Task: estimate the PBEsol ΔSCF on r2SCAN+rVV10 geometries result for a surface Zr atom (bonded to 6 O, and to Cl of the adsorbate; 1.3 Å below the adsorbate-free surface's top heavy atom; one of 4 alike) beside reacted Si2Cl6 (split into Cl4Si2 (on O and Zr) and 2 × Cl (on Zr)) on bare m-ZrO2(-111) surface (adsorbed at an areal density of 0.75/nm²) (remark: its lab check passed, but had no case like this; its calibration, in a metal, may not carry over; other products may be lower; less sure for a transition metal in a compound).
Answer: zirconium 3d5/2 ionisation energy referred to the adsorbate-free surface's vacuum level after calibration against a single measured line 186.39 eV